DFT results

[r²SCAN with HSE06 band edges] rutile TiO2, barium incorporated on the titanium sublattice (Ba_Ti) (remark: the host's gap is unsure; the carriers probably lie mostly on the host's atoms): trap level Et − Ev (−2/0) = 1.17 eV, trap depth Ec − Et (−2/0) = 2.21 eV
[DFT (r2SCAN)] antipolar orthorhombic (Pbca) ZrO2 doped with 3.12 cat.% Ca, charge-compensated by oxygen vacancies on 1.56% of the O sites, -1% biaxial strain relative to the polar phase's (001) plane, lowest-energy orientation for this phase, one Zr31CaO63 SQS cell (remark: not checked against measurements): calculated energy band gap (counting any defect levels) = 4.13 eV